DFT results

crystal & space group & case & method & remark & result \\
\hline
YHF2 & Fm-3m & - & a fit to the RPA's screening (on r2SCAN's bands) & - & range-separation parameter of the model dielectric function 1.42 Å⁻¹ \\
MgTa3N4 & P63/mmc & - & r2SCAN meta-GGA & - & √⟨v_F²⟩ 3.20 10⁵ m/s; unscreened plasma frequency along a 3.56 eV; ħω_p,b 3.56 eV; ω_p,c 2.13 eV \\
Ti3Se & I-4 & - & DFT (PBEsol) & - & formation energy from the elements -0.71 eV per atom \\
Sr2La3Nb3O14 & C2 & - & Meep, on r2SCAN with the gap of HSE06 & - & ER of the wire-grid polarizer (WGP) at 193 nm 52.0 dB; pass-axis transmittance of the wire grid at 193 nm 28 % \\
Sn2Ge & P43212 & temperature: 300 & Boltzmann equation in PET-MAD, on a structure that the potential relaxed and DFT didn't & - & mean lattice thermal conductivity κ_L at 300 K (BTE, machine learning potential) 5.28 W/(m·K); κ_L along the highest-κ_L direction (BTE, MLIP, 300 K) 5.92 W/(m·K); lattice thermal conductivity along the least conductive direction at 300 K (BTE, machine-learned potential) 4.00 W/(m·K); max-to-min anisotropy ratio of the phonon thermal conductivity at 300 K from BTE calculations with a machine-learned force field 1.48; mean phonon thermal conductivity κ_ph at 300 K for isotopically pure material (Boltzmann transport, machine-learned force field) 5.36 W/(m·K); average phonon linewidth-to-frequency ratio at 300 K from the Boltzmann transport equation with a machine-learned interatomic potential 1.36 % \\
Cs2CdSnTe4 & Fddd & - & r2SCAN+rVV10 & - & bulk modulus B_0 13 GPa \\
WMoO6 & P1 & - & a switching path (energies and Berry phases in r2SCAN+U) & - & theoretical polarization switching field 39.8 MV/cm \\
Be2BAsSeS & P3m1 & - & a fit to the RPA's screening (on r2SCAN's bands) & - & range-separation parameter of the model dielectric function 1.31 Å⁻¹ \\
LiInP & P-3m1 & - & HSE06 hybrid DFT & - & atomic volume 20.9 Å³/atom \\
AcZn2 & Imma & - & r2SCAN meta-GGA & - & net magnetic moment μ 0.00 μB/atom \\
WRe3C2 & P63/mmc & - & DFT (PBEsol) & - & atomic volume 11.6 Å³/atom \\
BaSrMg3F10 & P21/c & - & r2SCAN meta-GGA & - & mass density 4.25 g/cm^3; atomization energy per atom 5.16 eV per atom \\
GdTaON2 & Pna21 & - & r2SCAN meta-GGA & - & net magnetic moment μ 0.00 μB/atom \\
Tm3O4F & R-3m & - & DFT (PBEsol) & - & formation energy from the elements -3.80 eV per atom \\
CaMg2Se3 & P-3m1 & - & r2SCAN+rVV10 & - & formation energy from the elements -1.74 eV per atom \\
Ba2AgO4 & I4/mmm & - & r2SCAN meta-GGA & - & formation energy from the elements -1.78 eV per atom \\
BaPdTe2 & Cmcm & temperature: 300 & Boltzmann equation in PET-MAD, on a structure that the potential relaxed and DFT didn't & - & mean lattice thermal conductivity κ_L at 300 K (BTE, machine learning potential) 0.71 W/(m·K); κ_L along the highest-κ_L direction (BTE, MLIP, 300 K) 0.80 W/(m·K); lattice thermal conductivity along the least conductive direction at 300 K (BTE, machine-learned potential) 0.59 W/(m·K); max-to-min anisotropy ratio of the phonon thermal conductivity at 300 K from BTE calculations with a machine-learned force field 1.35; mean phonon thermal conductivity κ_ph at 300 K for isotopically pure material (Boltzmann transport, machine-learned force field) 0.72 W/(m·K); average phonon linewidth-to-frequency ratio at 300 K from the Boltzmann transport equation with a machine-learned interatomic potential 4.40 % \\
Cs6Lu8O12(O2)3 & P-1 & - & r2SCAN meta-GGA & without LO-TO splitting & highest optical phonon frequency at Γ 886 1/cm \\
Y3InN4 & I4/mmm & - & HSE06 with spin-orbit coupling where it matters, averaged at 300 K, over all directions & - & average hole effective mass (HSE06) 0.50 m₀ \\
Hf3Ti2SnB8 & P3m1 & - & DFT (PBEsol) & - & net magnetic moment μ 0.00 μB/atom \\
Mg2W3O8 & P63mc & - & r2SCAN meta-GGA & - & mass density 8.42 g/cm^3; atomization energy per atom 6.28 eV per atom \\
SiPS & Pnma & - & r2SCAN meta-GGA & - & net magnetic moment μ 0.00 μB/atom \\
(NH4)3RbGe4Br12 & P1 & - & r2SCAN+rVV10 & - & mass density 3.45 g/cm^3; decomposition energy (negative if stable) -5 meV per atom; atomization energy per atom 3.09 eV per atom \\
Pd2AgHg & P4/mmm & - & r2SCAN meta-GGA & - & atomic volume 16.8 Å³/atom \\
NbAl5 & P6322 & - & r2SCAN with the coupling to phonons & - & electronic heat capacity coefficient calculated with r2SCAN, after any correction for spin-orbit interaction 24.45 mJ/(mol K²) \\
RhSiSe & P21/c & - & r2SCAN+rVV10 & - & net magnetic moment μ 0.00 μB/atom \\
Sr6Sn2NH & Fm-3m & - & r2SCAN meta-GGA & - & atomic volume 28.8 Å³/atom \\
Cs2AlTi2BO8 & Pna21 & - & r2SCAN meta-GGA & - & formation energy from the elements -2.93 eV per atom \\
Ca3Cd(O2)4 & R-3 & - & r2SCAN meta-GGA & - & net magnetic moment μ 0.00 μB/atom \\
Y3InO & Pm-3m & spin-orbit: if heavy & isotropic Eliashberg theory in r2SCAN & - & r2SCAN superconducting transition temperature from isotropic Eliashberg theory including any spin-orbit correction 0.4 K \\
Ag2InGaO4 & P-3m1 & - & r2SCAN meta-GGA & - & BTE-calculated LTC along the a axis at 300 K using r2SCAN 11.43 W/(m·K); b-axis κ_l at T = 300 K obtained by solving the BTE with the r²SCAN functional 11.43 W/(m·K); lattice thermal conductivity along the c axis at 300 K (BTE, r2SCAN) 17.82 W/(m·K); thermal-conductivity-weighted median phonon mean free path at 300 K from r2SCAN BTE calculations 50.0 nm; r2SCAN-BTE orientationally averaged lattice thermal conductivity at 300 K in the isotopically pure limit 13.66 W/(m·K); four-phonon scattering fraction for heat-carrying modes at 300 K from the Boltzmann transport equation with r2SCAN 12.7 % \\
Na2BaGaAlO2N2 & P2/m & - & DFT-LDA & - & net magnetic moment μ 0.00 μB/atom \\